DFT results

DFT (r2SCAN) run on copper dialuminide (CuAl2) [I4/mcm], point defect Mn_Al (remark: not checked against measurements) finished: dissolution energy of Mn with elemental bulk Mn and Al as reference states = 0.10 eV